TiCuAl [P63/mmc] by hybrid DFT (HSE06) (remark: doubtful: it includes the strain energy of another functional's geometry) => formation energy -0.29 eV/atom
BaCu₂InS₄ [I222] by DFT (r2SCAN) => density 4.725 g/cm³, mean distance to the nearest neighbour 2.498 Å, lattice constant a 6.538 Å, lattice constant b 6.544 Å, lattice constant c 8.337 Å, mean distance from the Cu site to its 2 nearest neighbours 2.399 Å
Mg3Cu2Sn [P4/mmm] by DFT (r2SCAN) => lowest optical phonon at the zone centre (negative if imaginary) 53.31 cm⁻¹
Pt9AlGa2 [P-3m1] by DFT (PBEsol) => longitudinal speed of sound in a polycrystal 4.591 km/s, transverse speed of sound in a polycrystal 2.336 km/s, elastic Debye temperature 318.4 K